First-principles data

amorphous SiO2 with 4.1 OH groups per square nanometer, reaction O-H* + (O)2WF4* → (O)3WF3* + HF (later ligand exchange; following O-H* + WF6 → O-WF5* + HF and then O-H* + O-WF5* → (O)2WF4* + HF; the grafted W is bonded to two O of the surface), A = 1.45 nm² per surface cell by transition-state theory on rev-vdW-DF2//r²SCAN+rVV10 (remark: r2SCAN+rVV10 missed its lab check on barriers; a higher saddle may lie on the way; may be largely strain; one patch of a glass that a learned potential made) -> log10[k(100 °C)/s⁻¹] -15.3, log10[k(200 °C)/s⁻¹] -9.5, log10[k(300 °C)/s⁻¹] -5.8, log10[k(400 °C)/s⁻¹] -3.2
NH2/NH-terminated β-Si3N4(10-10) (4.5 NH2/nm², 4.5 NH/nm²), etch step (*N)3Si(NH2) + HF(g) + NH3(g) → (*N)3SiF + NH3(g) + NH3(g) (HF replacing NH2, with NH3 as the proton's relay), simulation cell of 1.32 nm² by transition-state theory on RPBE//r²SCAN+rVV10 (remark: r2SCAN+rVV10 missed its lab check on barriers) -> log10 of the rate constant of crossing the barrier in s⁻¹ (from an intermediate, 25 °C) 1.0, log10 of the rate constant of crossing the barrier in s⁻¹ (from an intermediate, 250 °C) 6.7, log10 of the rate constant of crossing the barrier in s⁻¹ (from an intermediate, 600 °C) 9.8
GaF3(01-12) at its sixfold site, ligand transfer F* + AlCl(CH3)2 → Cl* + AlF(CH3)2, which hands Cl to a top Ga atom (originally bonded to 6 F), 2.01 nm² cell by transition-state theory on RPBE//r²SCAN+rVV10 (remark: r2SCAN+rVV10 missed its lab check on barriers; a higher saddle may lie on the way; a lower path may exist; the products lie above the transition state) -> log₁₀ k at 150 °C (k in s⁻¹, from the initial state) 0.7, log₁₀ k at 250 °C (k in s⁻¹, from the initial state) 3.0, log₁₀ k at 350 °C (k in s⁻¹, from the initial state) 4.5
otherwise hydrogen-terminated Si(001) 2x1 surface with rebonded SB-type steps, reaction AsH2* + H* → AsH* + H2(g) (elimination from an adsorbed fragment; the group's H leaves with the other site's H) at two neighbouring rebonded atoms at a step's foot (Si-AsH2 and Si-H), A = 4.73 nm² per surface cell by transition-state theory on rev-vdW-DF2//r²SCAN+rVV10 (remark: not checked against measurements; a spin crossing wasn't calculated) -> log10[k(400 °C)/s⁻¹] -0.2, log10[k(600 °C)/s⁻¹] 3.1, log10[k(800 °C)/s⁻¹] 5.3, log10[k(1000 °C)/s⁻¹] 6.8
otherwise clean Si(001)-2×1 with rebonded SB steps, reaction H* + H* → H2(g) (recombinative desorption) at two neighbouring rebonded atoms at a step's foot (Ge-H and Ge-H), 4.73 nm² cell by transition-state theory on r²SCAN+rVV10 (remark: this method missed its lab check on barriers; a structure isn't fully relaxed; the steps were kept buckled, though a level form with spins is lower in some methods) -> log10[k(400 °C)/s⁻¹] 2.3, log10[k(600 °C)/s⁻¹] 4.9, log10[k(800 °C)/s⁻¹] 6.4, log10[k(1000 °C)/s⁻¹] 7.5
AlN(10-10) fully covered by NH2 on the top Al sites and H on the top N sites, one per site, reaction N-H* + AlMe2(OiPr) → N-AlMe(OiPr)* + CH4 (first ligand exchange), A = 0.93 nm² per surface cell by transition-state theory on rev-vdW-DF2//r²SCAN+rVV10 (remark: r2SCAN+rVV10 missed its lab check on barriers; a higher saddle may lie on the way; other bonds change too) -> lg(k/s⁻¹), adsorbed state → TS, at 100 °C -1.3, lg(k/s⁻¹), adsorbed state → TS, at 200 °C 1.5, lg(k/s⁻¹), adsorbed state → TS, at 300 °C 3.4, lg(k/s⁻¹), adsorbed state → TS, at 400 °C 4.7
clean AlN(10-10), reaction Sc (adatom) + Al (top layer) → Sc (top layer) + Al (adatom) (an adatom's exchange into the top layer), 1.23 nm² cell by transition-state theory on RPBE//r²SCAN+rVV10 (remark: not checked against measurements) -> log10[k(1100 °C)/s⁻¹] 7.7, log10[k(1350 °C)/s⁻¹] 8.6, log10[k(1600 °C)/s⁻¹] 9.2
bare Mo(110) surface, reaction NMe2* + H* → HNMe2 (ligand's removal by adsorbed hydrogen; following HNMe2 → NMe2* + H*), A = 1.12 nm² per surface cell by transition-state theory on RPBE//r²SCAN+rVV10 (remark: not checked against measurements; the products lie above the transition state) -> log10[k(100 °C)/s⁻¹] -7.8, log10[k(200 °C)/s⁻¹] -3.3, log10[k(300 °C)/s⁻¹] -0.4, log10[k(400 °C)/s⁻¹] 1.7
monoclinic HfO2(-111) ALD starting surface with 2.3 terminal hydroxyls and 2.3 bridging hydroxyls (OH) per nm², reaction O-H* + O-Hf(OH)3* → (O)2Hf(OH)2* + H2O (condensation; following O-H* + HfCl4 → O-HfCl3* + HCl and then O-HfCl3* + H2O → O-HfCl2(OH)* + HCl and then O-HfCl2(OH)* + H2O → O-HfCl(OH)2* + HCl and then O-HfCl(OH)2* + H2O → O-Hf(OH)3* + HCl; the grafted Hf is bonded to two O and one OH of the surface), A = 1.31 nm² per surface cell by transition-state theory on r²SCAN+rVV10 (remark: not checked against measurements; the products lie above the transition state) -> log10[k(100 °C)/s⁻¹] 1.6, log10[k(200 °C)/s⁻¹] 3.9, log10[k(300 °C)/s⁻¹] 5.5, log10[k(400 °C)/s⁻¹] 6.6
(100) surface of HfF4 with one extra HfF4 unit, ligand transfer F* + AlCl(CH3)2 → CH3* + AlFCl(CH3), which hands CH3 to the added Hf atom (originally bonded to 6 F), surface area of 1.52 nm² per cell by transition-state theory on HSE06-D3(BJ)//r²SCAN+rVV10 (remark: r2SCAN+rVV10 missed its lab check on barriers; a higher saddle may lie on the way; the barrier may be largely the molecule's release from another site; the products lie above the transition state) -> log10 of the rate coefficient in s⁻¹ for crossing the activation barrier from the adsorbed state, 150 °C -0.8, log10 of the rate coefficient in s⁻¹ for crossing the activation barrier from the adsorbed state, 250 °C 1.5, log10 of the rate coefficient in s⁻¹ for crossing the activation barrier from the adsorbed state, 350 °C 3.1
clean InAs (110), reaction Be (adatom) + In (top layer) → Be (top layer) + In (adatom) (an adatom's exchange into the top layer), A = 1.57 nm² per surface cell by transition-state theory on HSE06-D3(BJ)//r²SCAN+rVV10 (remark: not checked against measurements) -> log10[k(400 °C)/s⁻¹] 10.0, log10[k(550 °C)/s⁻¹] 10.5, log10[k(700 °C)/s⁻¹] 10.9
otherwise H-covered Si0.75Ge0.25(001)-2×1, strained to the lattice of Si (−1.0%), reaction SiHCl3(g) → SiHCl2* + Cl* (dissociative adsorption) at the two atoms of one dimer (bare Ge and bare Ge), 2.36 nm² cell by transition-state theory on rev-vdW-DF2//r²SCAN+rVV10 (remark: r2SCAN+rVV10 missed its lab check on barriers; one random arrangement of the alloy) -> lg(k/s⁻¹), adsorbed state → TS, at 800 °C 9.6, lg(k/s⁻¹), adsorbed state → TS, at 1000 °C 9.9
H-terminated Si(001)-(2×1) with one subsurface Sb atom directly below the reaction site, reaction H* + H* → H2(g) (recombinative desorption) at the two atoms of one dimer (Si-H and Si-H), A = 2.36 nm² per surface cell by transition-state theory on HSE06-D3(BJ)//r²SCAN+rVV10 (remark: r2SCAN+rVV10 missed its lab check on barriers; its electronic state is in doubt) -> log10[k(400 °C)/s⁻¹] -1.9, log10[k(600 °C)/s⁻¹] 1.7, log10[k(800 °C)/s⁻¹] 4.0, log10[k(1000 °C)/s⁻¹] 5.6
biaxially strained (+3.0%) clean Si(001)-(2×1), reaction Ga (second layer) + Si (top layer) → Ga (top layer) + Si (second layer) (direct exchange between the top two layers; the two bonded atoms swap places directly, with no adatom or vacancy to help), A = 2.51 nm² per surface cell by transition-state theory on RPBE//r²SCAN+rVV10 (remark: not checked against measurements; a bare dimer is flat rather than buckled in some state; a structure isn't fully relaxed; its electronic state is in doubt; on this stretched face a flat dimer may be lower; other bonds change too) -> log10[k(400 °C)/s⁻¹] 3.7, log10[k(600 °C)/s⁻¹] 5.9, log10[k(800 °C)/s⁻¹] 7.4, log10[k(1000 °C)/s⁻¹] 8.3
Ru(0001), with a quarter layer of O in hcp hollows (2×2), reaction MoO2Cl2 → MoO2Cl* + Cl* (dissociative adsorption), 1.01 nm² cell by transition-state theory on RPBE//r²SCAN+rVV10 (remark: r2SCAN+rVV10 missed its lab check on barriers; a barrierless path may exist; the path was followed in a higher electronic state) -> lg(k/s⁻¹), adsorbed state → TS, at 100 °C 9.5
Nb(110) with its terrace covered by 7.3 F per nm², etch step *NbF3 + *F → NbF4(g) (the Nb is an adatom, and takes F from the terrace), surface area of 1.23 nm² per cell by transition-state theory on r²SCAN+rVV10 (remark: not checked against measurements; the products lie above the transition state; the saddle may be that of another motion) -> lg(k/s⁻¹) for passage over the barrier at 25 °C 6.8, lg(k/s⁻¹) for passage over the barrier at 250 °C 9.6, lg(k/s⁻¹) for passage over the barrier at 600 °C 11.1